| compound | space group | functional | calculated smallest direct gap [eV] |
|---|---|---|---|
| AlB4N5 | I-4m2 | r²SCAN | 4.267 |